PET-OMat-S (machine-learned potential) predicts that SnGeSi4N8 in I-4 has an energy of formation of -0.65 eV per atom.

WC gives SnZn2SiSb4 in I-4 an energy of formation of 0.09 eV per atom.

DFT-PBEsol gives Hf2C in Pnma an energy of formation of -0.67 eV per atom.

DFT (LDA) gives ZrW2S5Te in P3m1 an energy of formation of -0.95 eV per atom.

DFT-r2SCAN gives PbAgI3 in Cmcm an energy of formation of -0.63 eV per atom.

PET-MAD-S 1.6 (machine-learned potential) predicts that SnAu2MgSe4 in I-4 has an energy of formation of -0.43 eV per atom.

DFT-PBEsol predicts that Bi2FeZr3Hf3 in P-62m has an energy of formation of -0.38 eV per atom.

MACE-MPA-0 (machine-learned potential) predicts that A15 PtNb3 has an energy of formation of -0.43 eV per atom.

DFT-PBEsol predicts that AlGaBAs3 in Cm has an energy of formation of -0.14 eV per atom.

DFT-HSE06 predicts that SrCaPb4O10 in P1 has an energy of formation of -1.37 eV per atom.

optB86b-vdW gives Al2PAs in P1 (remark: doubtful: it includes the strain energy of another functional's geometry) an energy of formation of -0.57 eV per atom.

DFT-HSE06 predicts that Al12Ni3CuNb8 in R-3m (remark: doubtful: it includes the strain energy of another functional's geometry) has an energy of formation of -0.56 eV per atom.

DFT-HSE06 gives Ga2ZnIr2Co2Fe in Fmm2 (remark: doubtful: it includes the strain energy of another functional's geometry) an energy of formation of -0.42 eV per atom.

r2SCAN+rVV10 gives WSn3Se8 in P2/m an energy of formation of -0.38 eV per atom.

DFT-PBEsol gives MgCuAs in I41md an energy of formation of -0.22 eV per atom.

OFR2 predicts that BiAlSr2O6 in I4/m has an energy of formation of -2.35 eV per atom.